Simulation summary

Si–O cleavage reaction Si(CH3)3–OSiH3 + F⁻ + NH4⁺ in water (cluster model of low-k OSG), 3 further explicit waters, etchant at 1 mol/L, its parts already together, an alternative to the lowest path found, direct path with no adduct; ωB97M-V/SMD//B3LYP-D4 (remark: this method missed its lab check); Gibbs free energy barrier at 25 °C (largest rise from the reactants or any preceding minimum) 83.2 kJ/mol
isolated neutral Ag–Au atom pair, lowest electronic state found, relative to the separate atoms; scalar-relativistic ωB97M-V (remark: not checked against measurements); interatomic potential at 1.5 Å 34.16 eV; interatomic potential at 1.6 Å 21.54 eV; interatomic potential at 1.8 Å 7.466 eV; interatomic potential at 2 Å 1.381 eV; interatomic potential at 2.2 Å -1.069 eV; interatomic potential at 2.4 Å -1.890 eV
HBr adsorbed on the hydroxylated (-111) surface of monoclinic HfO2 carrying 2.3 terminal OH, 2.3 bridging OH and 2.3 H2O per nm², coverage 0.76 per nm², reacted: split into Br (on Hf) and H (on O), 1 Br-H bond opened; r2SCAN+rVV10 (remark: not checked against measurements; other products may be lower); adsorption energy of the reacted state relative to the gas-phase molecule (negative if exothermic) -1.70 eV
alpha-germanium, complex formed by a substitutional N dopant and a substitutional S dopant (N_Ge–S_Ge), at the measured lattice, charge +1, C3v symmetry; r²SCAN; ⟨d(N–Ge)⟩ (defect N, 3 neighbors, 64-site cell, 1 k-point) 1.949 Å; ⟨d(S–Ge)⟩ (defect S, 3 neighbors, 64-site cell, 1 k-point) 2.405 Å; total spin magnetic moment 0 μ_B
the gas-phase reaction MoF5(NEt2) → MoF5 + NEt2; PBE0-D3(BJ); Mo-N bond length to the leaving ligand in the reactant 1.906 Å; sum of Wiberg-Mayer bond orders to the leaving ligand 1.15; inverse compliance constant of the breaking bond 390 N/m; total Bader charge of the departing ligand in the reactant complex -0.07 e; electronic dissociation energy to frozen fragments 321 kJ/mol
a-SiO2 with CH3 bonded to surface Si at 4.1 groups/nm², C atom (in C3H6O2; bonded to 2 H and 2 C) of reacted EtCOOH (turned into C4H9O2 (with CH3 from the slab, on Si)), coverage 0.69 per nm²; r2SCAN ΔSCF on r2SCAN+rVV10 geometries (remark: its lab check passed, but had no case like this; one small patch, and a learned potential made the glass; other products may be lower); C 1s core-level binding energy (CLBE, from the surface's pre-adsorption vacuum level, aligned to one measured peak) 289.96 eV
interstitial hydrogen in amorphous gallium zinc oxide (Ga:Zn = 5:1), 174-atom sample no. 8; HSE06 + transition-state theory with r2SCAN prefactors (remark: a learned potential made the glass; the activation energy is too high, to judge by measurements); activation energy Ea for diffusion of the defect with charge +1 between 100 and 400 °C 1.33 eV; Arrhenius pre-exponential of the diffusivity as log10(D0 in cm²/s), q = +1, T = 100–400 °C -0.7
bare TiN(100), reaction SiMe2(nBu)(NMe2) → SiMe2(nBu)* + NMe2* (SiMe2(nBu)(NMe2) = butyl(dimethylamino)dimethylsilane), 1.16 nm² cell; rev-vdW-DF2//r2SCAN+rVV10 (remark: r2SCAN+rVV10 missed its lab check on barriers; crowded by its periodic images); activation barrier relative to the adsorbed state 1.31 eV; transition-state energy relative to the separated reactants 0.07 eV
(111)-oriented polar orthorhombic Hf0.5Zr0.5O2 (space group Pca2_1) between short-circuited (0001)-oriented ruthenium electrodes, 6 cation planes thick, ordered alloy, hcp Ru strained to fit the film, abrupt single-domain model, polarization counted from cubic fluorite, with La in place of all the outermost cations and 1/2 O removed for each outermost cation at its top interface, polarized away from the top interface; TASK on r2SCAN+rVV10 geometries (remark: not checked against measurements); ΔΦBn (top interface, vs. stoichiometric interface) 0.65 eV
gold in #225, neutral Au vacancy (V_Au); r²SCAN (remark: not checked against measurements); formation enthalpy 0.4 eV [experiment: Au (fcc, Fm-3m): vacancy formation energy 0.94 eV (monovacancy, quenching)]
wurtzite gallium nitride, Na-on-Ga substitution (Na_Ga), charge -2, no free-carrier scattering, 1e20 defects/cm³, averaged over directions; PBEsol (partly with r2SCAN force constants) + T-matrix and Boltzmann transport (remark: the same calculation in r2SCAN missed its lab check on dopants that give free carriers); lattice thermal conductivity at room temperature with defect scattering from the mass difference only 164 W/m·K
surface reaction cyclo[C(CH2CH3)(SiH)CHCHCHCH](ads) → EtCp(ads) + SiH(ads) on NiSi(111) with mixed Ni/Si termination; r2SCAN+rVV10//rev-vdW-DF2 (remark: not checked against measurements; the surface itself rearranges); reaction energy for separately adsorbed reactants and products -1.23 eV